Computed values

According to PBEsol, a (1 1 0)-oriented surface of ordered Ge0.5Si0.5O2 (I4_1md, no. 109) (6.5 Å thick film) has an electron affinity of 5.5 eV.
According to r2SCAN, the (110) surface of SrMgSe2 (P4/mmm) (14.8 Å film) has an electron affinity of 3.1 eV.
At the HSE06 level, a (11-20) slab of SrCd2Sb2 (roughly 9 Å in thickness, outermost Sb sites occupied by As) shows an electron affinity of 3.0 eV.
According to PBEsol, a (0 0 1)-oriented surface of B1 KH (22.4 Å thick film) (remark: doubtful: the cell, or its vacuum, may be too small for this result) has an electron affinity of 0.7 eV.